{"compound": "C14 CrBe2", "system": "(10-10) slab, 10.9 Å slab", "method": "GGA-PBE", "remark": "doubtful", "⟨dNN⟩ [Å]": 2.169, "film thickness (nucleus to nucleus) [Å]": 9.808, "minimum nearest-neighbour distance [Å]": 2.010}
{"compound": "Mo2SSe3", "space_group": "P2/m", "system": "freestanding sheet, number of layers: 2", "method": "r2SCAN+D3(BJ)", "⟨dNN⟩ [Å]": 2.463, "thickness excluding van der Waals radii [Å]": 9.730, "average spacing between adjacent layers [Å]": 6.402}
{"compound": "AlGa2In2P5", "space_group": "Cm", "system": "(010) slab, 5.9 Å slab", "method": "GGA-PBEsol", "⟨dNN⟩ [Å]": 2.375, "film thickness (nucleus to nucleus) [Å]": 4.591, "minimum nearest-neighbour distance [Å]": 2.309}
{"compound": "ZnTe", "space_group": "P6422", "system": "(10-10) surface, 6.2 Å film", "method": "GGA-PBEsol", "⟨dNN⟩ [Å]": 2.574, "film thickness (nucleus to nucleus) [Å]": 3.889, "minimum nearest-neighbour distance [Å]": 2.557}
{"compound": "AlInScN3", "space_group": "P3m1", "system": "(11-20) slab, 4.7 Å slab", "method": "GGA-PBEsol", "⟨dNN⟩ [Å]": 2.086, "film thickness (nucleus to nucleus) [Å]": 3.438, "minimum nearest-neighbour distance [Å]": 1.946}
{"compound": "BiLi", "space_group": "P4/mmm", "system": "(110) slab, 11.8 Å slab", "method": "GGA-PBEsol", "⟨dNN⟩ [Å]": 3.083, "film thickness (nucleus to nucleus) [Å]": 9.300, "minimum nearest-neighbour distance [Å]": 3.040}
{"compound": "MnPSe3", "space_group": "R-3", "system": "freestanding sheet, 1L nanosheet", "method": "rev-vdW-DF2", "remark": "not the ground state", "⟨dNN⟩ [Å]": 2.322, "thickness excluding van der Waals radii [Å]": 3.363, "a [Å]": 6.297}
{"compound": "Al3Ni", "space_group": "P21/m", "system": "(010) slab, 4.3 Å slab", "method": "GGA-PBEsol", "⟨dNN⟩ [Å]": 2.481, "film thickness (nucleus to nucleus) [Å]": 3.049, "minimum nearest-neighbour distance [Å]": 2.394}
{"compound": "Al2CoRu", "space_group": "P4/mmm", "system": "(110) slab, 4.1 Å slab", "method": "GGA-PBEsol", "⟨dNN⟩ [Å]": 2.432, "film thickness (nucleus to nucleus) [Å]": 2.202, "minimum nearest-neighbour distance [Å]": 2.403}
{"compound": "GeSb2Se4", "space_group": "R3m", "system": "freestanding sheet, 1L nanosheet", "method": "rev-vdW-DF2", "⟨dNN⟩ [Å]": 2.784, "thickness excluding van der Waals radii [Å]": 10.54, "a [Å]": 3.988}
{"compound": "L11 CuNi", "space_group": "R-3m", "system": "(10-10) slab, 4.3 Å slab", "method": "GGA-PBEsol", "⟨dNN⟩ [Å]": 2.367, "film thickness (nucleus to nucleus) [Å]": 3.349, "minimum nearest-neighbour distance [Å]": 2.335}
{"compound": "FeB-type ZrGe", "system": "(010) slab, 3.9 Å slab", "method": "GGA-PBE", "⟨dNN⟩ [Å]": 2.690, "film thickness (nucleus to nucleus) [Å]": 2.275, "minimum nearest-neighbour distance [Å]": 2.591}
{"compound": "PbSn2O3", "space_group": "Pmmn", "system": "sheet, 2 layers", "method": "rev-vdW-DF2", "⟨dNN⟩ [Å]": 2.221, "thickness excluding van der Waals radii [Å]": 7.609, "average spacing between adjacent layers [Å]": 5.014}
{"compound": "BaAg2SnSe4", "space_group": "I222", "system": "(010) surface, 3.7 Å film", "method": "GGA-PBEsol", "⟨dNN⟩ [Å]": 2.582, "film thickness (nucleus to nucleus) [Å]": 2.737, "minimum nearest-neighbour distance [Å]": 2.467}
{"compound": "L12 FeNi3", "system": "(111) slab, 6.0 Å slab", "method": "LDA", "⟨dNN⟩ [Å]": 2.409, "film thickness (nucleus to nucleus) [Å]": 3.940, "minimum nearest-neighbour distance [Å]": 2.404}
{"compound": "ZnMg2", "space_group": "P-62m", "system": "(10-10) slab, 4.6 Å slab", "method": "GGA-PBE", "⟨dNN⟩ [Å]": 2.812, "film thickness (nucleus to nucleus) [Å]": 3.342, "minimum nearest-neighbour distance [Å]": 2.634}